N_C–H complex near the interface between SiO₂ and the polar faces of 4H-SiC, 3.9 Å into the 4H-SiC from interface 1, the Si face, (0001), of 4H-SiC against SiO2 | r2SCAN (remark: one site in one model; the passivant doesn't stay bonded at the defect; not checked against measurements) | E_bind of H (isolated-atom reference, positive = stable against loss of the atom), same charge 0 with and without the atom: 2.31 eV | binding energy relative to an isolated H atom with the Fermi level at midgap of 4H-SiC (positive = bound): 0.80 eV | H binding energy Eb (free-atom reference, positive if bound, EF at the 4H-SiC CBM): 2.10 eV
aqueous cleavage of the Si-O bond of SiH2(SiH3)-OH (a cluster model of silicon) by OH⁻, 3 further explicit waters, etchant at 1 mol/L, associative path | B3LYP-D4/C-PCM (remark: this method missed its lab check) | Gibbs free energy increase at 25 °C between the two points that define the ωB97M-V barrier: 58.7 kJ/mol
α-PdCl2(110), reaction Pd(acac)* + Cl* + Hacac(g) → Pd(acac)2* + HCl(g) at a top Pd atom (originally bonded to 4 Cl), 1.55 nm² cell | HSE06-D3(BJ)//r2SCAN+rVV10 (remark: not checked against measurements; a state may be metastable) | ΔE of ligand uptake: 0.44 eV
amorphous In-Ga-Zn-O (In:Ga:Zn = 1:1:4), In atom (bonded to 4 O; 4.00 Å from the defect) at interstitial H (charge -1; as H on metal; nearest metals Zn at 1.6 Å, Zn at 1.7 Å, Ga at 3.0 Å, Ga at 3.1 Å and Zn at 3.6 Å) | LAK on r2SCAN geometries (remark: such values missed their lab check, which had only other elements; a learned potential made the glass; usually not the lowest form at this charge) | ¹¹⁵In C_Q: 244 MHz
substitutional fluorine impurity (F_O) in amorphous In-Ga-Zn-O of composition In:Ga:Zn = 1:2:1, at an O site originally bonded to Zn at 1.93 Å, Zn at 1.94 Å, Zn at 2.01 Å, Ga at 2.02 Å | HSE06 (remark: a learned potential made the glass; not checked against measurements; one site in one model) | Fermi level, counted upwards from the conduction band minimum, at which the ion takes two electrons and parts into a neutral O vacancy and a distant ion (charge +1): 0.72 eV
the reaction (CH3)3CNH2* → CH3C(CH2)(CH3)NH2* + H* on Mo(110) precovered with 2.3 acac per nm², 1.75 nm² cell, acac: acetylacetonate | optB88-vdW//rev-vdW-DF2 (remark: the same calculation in rev-vdW-DF2 missed its lab check on clean surfaces' barriers; the layer has a lower arrangement that the search missed; the clean surface's cell may differ in width) | transition-state energy relative to that on the clean surface, both referenced to the gas phase: 0.53 eV
normal As–As bond plus one extra Cl atom near the interface of Al₂O₃ with As-terminated In₀.₅Ga₀.₅As(001), 1.2 Å into the In0.5Ga0.5As from interface 1, the upper As-terminated (001) face of In0.5Ga0.5As against Al2O3 | TASK (remark: one site in one model; the passivant doesn't stay bonded at the defect; includes a wider rearrangement of the stack; the same calculation in HSE06 missed its lab check) | energy of the 0/-1 transition level relative to the valence-band edge of In₀.₅Ga₀.₅As: 0.04 eV
coherent periodic TiO₂/SiO₂ multilayer in the anatase structure with (100)-oriented layers, 2 and 1 cation planes in turn, stress-free, space group P1, the ideal anatase cell's axes, single domain at 0 K and fixed strain | LDA (remark: the same calculation in r2SCAN+rVV10 missed its lab check) | minimum principal static relative permittivity: 20.1 | middle principal value of the diagonalised static permittivity tensor: 25.9 | largest principal component of the total (electronic + ionic) static dielectric tensor: 32.4
a-GaZnO (Ga:Zn = 5:1), Ga atom (bonded to 5 O at 1.87 to 1.97 Å), defect-free, quenched sample 6 | r2SCAN with semicore states (remark: such values missed their lab check; a learned potential made the glass) | ⁷¹Ga NMR quadrupolar coupling parameter C_Q: 13.6 MHz
amorphous In-Ga-Zn-O (In:Ga:Zn = 10:1:1), O atom (bonded to 3 In at 2.08 to 2.13 Å), defect-free, quenched sample 5 | r2SCAN with semicore states (remark: such values missed their lab check; a learned potential made the glass) | C_Q(¹⁷O): 4.29 MHz
gaseous SnFCl, name: chlorofluorotin | binary-encounter-Bethe (BEB) theory on G0W0 levels//ωB97X-D3(BJ) (remark: this method missed its lab check) | total electron ionization (EI) cross-section maximum: 8.36 Å²
heavily tellurium-doped AlN (P63mc, 2.78% of the nitrogen replaced, 1.3×10²¹ dopant atoms/cm³), periodic array of neutral dopants, at the undoped r2SCAN lattice, site symmetry m, no spin-orbit coupling | LAK on r2SCAN geometries (remark: not checked against measurements) | doping-induced shift of the lowest sublevel of the split conduction band edge (majority spin): -1.725 eV | spectral weight of the lowest CBM-derived majority-spin level: 13 % | doping-induced shift of the second-lowest majority-spin CBM sublevel: -0.041 eV | second-lowest split CB-edge level spectral weight, majority spin: 65 % | change on doping of the energy of the third-lowest level split off the conduction band edge, majority-spin channel: 0.876 eV | majority-spin spectral weight of the third-lowest level of the split bottom of the conduction band: 8 %
ordered Sc₀.₁₂₅Al₀.₈₇₅N (space group Cm), substitutional lithium on the scandium site (LiSc), an ordered alloy, with the pure elements as reservoirs | rev-vdW-DF2 with HSE06 band edges (remark: not checked against measurements) | defect formation enthalpy with the Fermi energy at midgap: 3.89 eV | preferred defect charge q with the electron chemical potential at mid-gap: -2 e
amorphous In-Ga-Zn-O (In:Ga:Zn = 3:2:1), O atom (bonded to 2 In and 2 Ga; to 1 In and 2 Ga without the defect; 3.25 Å from the defect) at an O vacancy with one H 6.8 Å away (charge +1; as H on metal; the missing O was bonded to 2 In, 1 Ga and 1 Zn; the metals nearest to the vacant site are Zn at 1.9 Å, In at 1.9 Å, Ga at 2.3 Å, In at 2.5 Å and In at 3.4 Å) | LAK on r2SCAN geometries (remark: such values missed their lab check; a learned potential made the glass; includes a lasting rearrangement of the glass; the sign means little, as η is near 1) | C_Q(¹⁷O): 2.82 MHz
hydroxylated α-cristobalite SiO₂(101) (single silanols, 4.9 OH/nm²), band of the Si-O stretch of OH bonded to Hf and Si (mixed with the motion of the slab's own bonds; one mode per cell) at the reacting site after the step B-O-H* + HfCl4 → B-O-HfCl3* + HCl (earlier: BCl3 binds at O-H and loses Cl as HCl, then H2O replaces the grafted group's Cl with OH, releasing HCl (twice)), 1.6 nm² cell | PBEsol (remark: not checked against measurements; the product may have lower forms; rough, from few k-points) | IR band intensity per simulation cell (sum over both field directions parallel to the surface): 120 km/mol
polar Pca2₁ phase of ZrO₂ with 6.25 cat.% La and 6.25 cat.% Ta, (001) film at 0% biaxial strain, one quasi-random Zr28La2Ta2O64 cell, uniform polarization reversal through the tetragonal structure | r2SCAN+rVV10 (remark: this method missed its lab check; real films switch at far lower fields) | intrinsic coercive field from the maximum slope of the switching path, forward: 9.1 MV/cm | backward-switching intrinsic Ec, from the steepest gradient of the energy–polarization path: 7.1 MV/cm
H-decorated O vacancy near the interface of amorphous La₂O₃ on amorphous SiO₂, 0.5 Å into the amorphous La2O3 from interface 1 | HISS (remark: one site in one model; includes a wider rearrangement of the stack; not checked against measurements) | E_bind of H (isolated-atom reference, positive = stable against loss of the atom), same charge 0 with and without the atom: 1.74 eV | dissociation energy for release of a free H atom, EF = E_CBM of a-La₂O₃: 3.52 eV
layered hexagonal (held flat) Al0.67Sc0.33N with Ca on 2.08% of the cation sites and Ti on 2.08% of the cation sites, stress-free, one quasi-random Al30Sc16TiCaN48 cell | HSE06 on r2SCAN+rVV10 geometries (remark: this method missed its lab check) | calculated Eg (counting any defect levels): 2.65 eV
a-InGaO (In:Ga = 1:5), O atom (bonded to 1 In and 2 Ga at 1.85 to 2.04 Å), defect-free, quenched sample 5 | r2SCAN with semicore states (remark: such values missed their lab check; a learned potential made the glass) | C_Q(¹⁷O): 5.92 MHz
Al₇BN₈ (space group Cm), substitutional tungsten on the boron site (WB), an ordered alloy | HSE06 | zero-phonon line energy E_ZPL for capture of an electron by the defect with charge +2: 3.09 eV | reorganisation energy λ for electron capture by a centre of charge +2: 0.82 eV | average phonon energy for electron capture in charge state +2: 95 meV | lower bound on the HR factor for electron capture at charge +2: 8.6 | classical NMP barrier (e⁻ capture, initial charge state +2): 1.58 eV | emission peak energy for radiative electron capture in charge state +2: 2.28 eV
beta-N₄Si₃, phosphorus–titanium complex (PSi–TiSi), charge -2, spin 1/2, about C1 symmetry, nucleus: P with 3 N at 1.66 to 1.77 Å, part of the defect, 3.25 Å from the atom with the most spin | r2SCAN on HSE06 geometries | local spin population from Voronoi analysis: 0.015 electrons
the reaction SiHCl3* → SiCl3* + H* on Ni-terminated δ-Ni2Si(100) (axes b < a < c) precovered with 2.9 PF3 per nm², 1.05 nm² cell | RPBE//rev-vdW-DF2 (remark: not checked against measurements; the layer rearranges into a higher form than its reference, and a lower one may exist; an adsorbed state may be short-lived; it may split as it lands) | ΔrE for separately adsorbed species: -0.31 eV
BN (space group F-43m), interstitial H, net spin 1 μB at charge 0 and 0 μB at charge -1, in a metastable form at charge 0 | r2SCAN (remark: such barriers missed their lab check, and real ones can be far lower) | classical electron-capture energy barrier from the crossing of the configuration-coordinate curves, initial charge 0: 0.47 eV | Marcus barrier for electron capture in charge state 0: 0.04 eV | nonradiative hole capture barrier in the Marcus approximation, charge state -1 before capture: 0.60 eV
the reaction Al(EtCp)(CH3)* → Al(EtCp)* + CH3* on Al/Ru-terminated RuAl(110) | harmonic transition-state theory on RPBE//rev-vdW-DF2 | 300 °C reverse rate constant per site at unit coverages, log10(k/s⁻¹): 3.2
carbon on the oxygen site near the interface of a-SiO₂ on a-InGaZnO₄, 4.0 Å into the amorphous InGaZnO4 from interface 1 | TASK (remark: one site in one model; the glass itself may hold the carrier; includes a wider rearrangement of the stack; an unsure charge correction; the same calculation in HSE06 missed its lab check) | +6/+4 trap level above the valence band edge of amorphous InGaZnO₄: 1.50 eV
wurtzite AlN, beryllium–hydrogen complex (Be_{Al}–Hᵢ), net spin 1 μB at charge -1 and 0 μB at charge -2 | HISS + one-dimensional multiphonon theory with HSE06 coupling (remark: one charge is never the lowest (negative U); the pair isn't bound at some charges; from an extrapolated curve; other routes probably dominate; depends on where the coupling is taken; such values missed their lab check badly, and real capture can be far faster) | direct MPE hole capture cross section at 300 K (initial charge -2): 1.1e-19 cm²
adsorbed HI on Si-terminated NbSi₂(10-12) carrying 7.8 pre-adsorbed F per nm², 1.53 nm² cell | rev-vdW-DF2 (remark: this method missed its lab check on clean surfaces; the surface itself rearranges; the layer rearranges into a lower form than its reference) | surface binding energy of the adsorbate, Eb (negative if bound): -0.54 eV | change in adsorption energy relative to the clean surface (positive = weaker binding): -0.16 eV
Co diffusion in bulk hcp Ru | RPBE (remark: the same calculation in r2SCAN missed its lab check) | Q (formation + migration): 4.58 eV
gaseous PdH(hfac), name: (hexafluoroacetylacetonato)hydridopalladium | ωB97X-D3(BJ) | Hirshfeld atomic charge of Pd: 0.57 e | partial charge (Hirshfeld) of the lone H on central Pd: -0.10 e | Hirshfeld charge on the hfac ligand: -0.47 e
zinc-blende InP, magnesium–vacancy complex (MgIn–VP), charge +1, spin 1/2, about C3v symmetry, nucleus: In with 4 P at 2.55 to 2.59 Å, 4.03 Å from the atom with the most spin, mean of 3 alike | HSE06 (remark: this charge is never the stable one) | local spin population from Voronoi analysis: 0.006 electrons | s contribution to the site's PAW-sphere spin magnetisation: 0.001 electrons | atomic p spin population ρp (PAW sphere): 0.004 electrons | d-projected spin magnetization within the atom's PAW sphere: 0.002 electrons
HfZrO4 (space group Pc), vacancy of O next to a vacancy of Zr, on the O site with 1 Hf + 2 Zr neighbours at a mean 2.11 Å, net spin 0 μB at charge 0 and 1 μB at charge -1 | HSE06 (remark: one charge is never the lowest (negative U); the host also self-traps holes; such energies were too low in their lab check) | E_opt (vertical), hole photoionization to the valence band from charge 0: 5.49 eV
hexagonal La2O3 (space group P-3m1), Si on La's site, charge +1, nearly C3v symmetry, local vibrational mode: the 3rd highest of 3, mainly a stretch of O-Si | HSE06 at r2SCAN's lattice (remark: its lab check passed, but had no case like this) | harmonic vibrational frequency: 787 cm-1